We ran DFT-PBEsol on platinum monosulfide (PtS) (space group No. 131) (+0.5% uniaxial strain parallel to [001]) and found that its average lateral strain is -0.253 %. When potassium lanthanum sulfide (KLaS₂) (space group No. 166) (biaxially strained by +4.5% in the (0001) plane) is calculated with DFT-PBEsol, the strain perpendicular to the (0001) plane is -3.844 %.